{"formula": "acetic acid adsorbed on amorphous HfO2 with 6.7 F per nm²", "case": "coverage 0.84 per nm², reacted: split into C2H3O2 (on Hf) and H (on O), 1 O-H bond opened", "xc": "rev-vdW-DF2//r²SCAN+rVV10", "remark": "not checked against measurements; one small patch, and a learned potential made the glass; the surface is metastable, as it has a lower form; other products may be lower", "reactive adsorption energy E_ads vs. gas-phase adsorbate (more negative = stronger binding) [eV]": -1.47}
{"formula": "InMe3 adsorbed on amorphous Al2O3 with 7.2 F per nm²", "case": "coverage 0.90 per nm², reacted: split into InC2H6 (on F) and CH3 (on Al), 1 In-C bond opened", "xc": "r²SCAN+rVV10", "remark": "not checked against measurements; one small patch, and a learned potential made the glass; the surface is metastable, as it has a lower form; other products may be lower", "reactive adsorption energy E_ads vs. gas-phase adsorbate (more negative = stronger binding) [eV]": -1.89}
{"formula": "atomic H adsorbed on amorphous SiO2 with 2.1 OSiMe3 and 2.1 OH per nm²", "case": "coverage 0.69 per nm², reacted: CH4 (with CH3 from the surface, unbound)", "xc": "ωB97M-V//r²SCAN+rVV10", "remark": "not checked against measurements; one small patch, and a learned potential made the glass; the surface is metastable, as it has a lower form; other products may be lower", "reactive adsorption energy E_ads vs. gas-phase adsorbate (more negative = stronger binding) [eV]": -0.70}
{"formula": "acetic acid adsorbed on bare bixbyite In2O3(111)", "case": "coverage 0.56 per nm², reacted: split into C2H3O2 (on In) and H (on O), 1 O-H bond opened", "xc": "HSE06-D3//r²SCAN+rVV10", "remark": "other products may be lower", "reactive adsorption energy E_ads vs. gas-phase adsorbate (more negative = stronger binding) [eV]": -2.63}